Simulation summary

We ran r2SCAN with HSE06 band edges on La on the Sr site in Sr4Nb2O9 (No. 176) (2b lattice site, (x, y, z) = (0, 0, 0), growth limit where this defect forms most easily) and found that its energy of defect formation with the Fermi level at the gap centre is -1.23 eV.
When Mg on the Y site in Y6MoO12 (No. 148) (under the most favorable growth conditions for the defect) is calculated with r2SCAN with HSE06 band edges (remark: further charges may be stable), the energy of defect formation with the Fermi level at the gap centre is 1.23 eV.